crystal, space group, functional, G [GPa], Young modulus [GPa]
CsScMo2O8, P-3m1, r²SCAN, 19.1, 47